First-principles data

Crystal & Space group & Case & Functional & Remark & Surface energy γ [J/m2] \\
\hline
Zn8TiSi7Sb16 & I-4, No. 82 & (103)-oriented surface & r2SCAN & may be polar & 0.64 \\